Computed values

Calculations on an O atom (bonded to 3 In and 1 Zn at 1.99 to 2.17 Å) in amorphous In-Ga-Zn oxide (In:Ga:Zn = 2:2:1) (defect-free, quenched sample 6) with HSE06 on r2SCAN geometries (remark: such values missed their lab check; a learned potential made the glass) yield an oxygen-17 quadrupolar coupling C_Q of 2.11 MHz.

Calculations on rhenium atom replacing titanium in a free-standing TiS3 monolayer with HSE06 (remark: depends on the cell's size; a hybrid suits the metal reservoir poorly; not checked against measurements) yield a formation energy when neutral (from hcp Re and hcp Ti) of 4.13 eV.